{"compound": "Nb2CN", "space_group": "#36", "system": "(110)-oriented surface, 12.4 Å thick", "method": "LDA", "remark": "doubtful: it includes the strain energy of another functional's geometry", "surface energy [J m⁻²]": 3.04}